Computed values

Task: estimate the DFT-LDA result for MgAg2Al2 in C2/m (+3.6% biaxial strain in the (001) plane).
Answer: density of states within about 0.2 eV of the Fermi level 0.237 states/eV per atom and mean in-plane stress, positive in tension 4.225 GPa

Task: estimate the HISS result for A15 V3Ge in Pm-3n (under uniaxial strain of -2.4% in the [110] direction).
Answer: density of states within about 0.2 eV of the Fermi level 0.624 states/eV per atom, energy relative to the unstrained cell -0.124 meV/atom and uniaxial stress, positive in tension -0.759 GPa